Calculations on HfGeSe4 (I4_1/a, no. 88) ([100] axis strained uniaxially by -1.2%) with SevenNet-0 (machine-learned potential) yield a strain energy of 0.635 meV atom⁻¹ and an axial stress under uniaxial loading (tensile positive) of -0.728 GPa. With LDA, we obtain for Ca2SnSe2S (Imm2) (+0.75% biaxial strain in the (001) plane) a strain energy of 0.992 meV atom⁻¹ and an average in-plane normal stress (+ tensile, − compressive) of 0.861 GPa.